Calculated properties

Crystal	Space group	Theory	Formation energy [eV atom⁻¹]
Li2SiTeS2	Cmc2_1, orthorhombic	HSE06+D3	-1.01
Ti7C6N	C2/m	r2SCAN	-1.14
Ni2GeTe	R3m	r2SCAN	-0.22
TiGe2O6	Pnnm, orthorhombic	r2SCAN	-2.31
Au4Ge3P5	Pc	r2SCAN	-0.14
Na2PtCuAl4Si2	I4/mmm	r2SCAN	-0.36
Cs2Zr9C6Bi2Te2	R-3, rhombohedral	r2SCAN	-0.91
Tl4Pa5O15	P4/mmm, tetragonal	r2SCAN	-2.96
SnMo6Se8 Chevrel phase	-	r2SCAN	-0.57
Pr3VO7	P63	r2SCAN	-3.36
ordered AgTa0.5Nb0.5O3	C2/m, monoclinic	r2SCAN	-2.17
spinel Y2CdSe4	Fd-3m, cubic	r²SCAN+rVV10	-1.77